Crystal & Symmetry & System & Method & Remark & Result \\
\hline
Hf2NbCN2 & I4mm, No. 107 & Zr substituting for Hf (Zr_{Hf}) (next to 4 C and 2 N), 1 out of 10 & SCAN & doubtful: it includes the strain energy of another functional's geometry & substitution energy 0.12 eV \\
Ag3PS4 & Pmn21, No. 31 & I substituting for S (I_{S}) (site 2 of 3), 1 out of 16 & TASK & - & net spin moment of the cell 0.998 μB; largest spin moment on one atom 0.238 μB \\
Mo4Cr & I4/m, No. 87 & neutral Mo on the Cr site (Mo_{Cr}), in the molybdenum-rich limit, using a cell of 25 atoms & HSE06 & doubtful: it includes the strain energy of another functional's geometry & formation energy 0.07 eV \\
Pt5Se2S2 & Pc, No. 7 & - & GFN1-xTB (tight binding) & - & density of states within about 0.4 eV of the Fermi level 0.369 states/eV per atom \\
MgCo & Fd-3m, No. 227 & neutral Co on the Mg site (Co_{Mg}), periodic cell with 24 atoms & r²SCAN & - & mean outward shift of the defect site's first shell of neighbours -0.039 Å; largest shift of a host atom 0.093 Å \\
FeAl5Cd & Ama2, No. 40 & - & PBEsol+DMFT & - & largest lasting moment of a d shell in the paramagnet 0.138 μB; largest instantaneous moment of a d shell 1.651 μB; mass enhancement of the quasiparticles 1.143 \\
ScHfRuCo & F-43m, No. 216 & Ni substituting for Co (Ni_{Co}), 1 out of 8 & SevenNet-l3i5 (machine-learned potential) & - & substitution energy -0.21 eV \\
ordered Hg0.4Zn0.1Cd0.5S0.6Te0.4 & Cm, No. 8 & - & Stillinger-Weber (force field) & - & volume 27.7 Å³/atom \\